## SiC (P6_3mc, #186), As substituting for Si at the C-core basal-plane 90° Shockley partial, 4H polytype, Burgers vector 1/3⟨1-100⟩, line along ⟨11-20⟩, glide plane (0001), core structure: glide set, with the single-period reconstruction, one defect per 12.3 Å of line
r2SCAN results
shortest bond length of As at the dislocation core in the +1 charge state: 1.87 Å
Loewdin partial charge of the arsenic atom at the dislocation core, for overall defect charge +1: 1.13 e
lowest-energy site to core center distance (q = +1): 1.0 Å
Voronoi excess volume, before segregation, of its most favourable core site at charge +1: 2.7 %